Computed values

[rev-vdW-DF2] CH2CO adsorbed on Ru(0001): shortest C–Ru bond length between adsorbate and surface = 2.07 Å, shortest O–Ru bond length between adsorbate and surface = 2.06 Å, carbon–hydrogen bond length in the adsorbate = 1.10 Å, C-C bond length of the adsorbed species = 1.44 Å, carbon–oxygen bond length in the adsorbate = 1.31 Å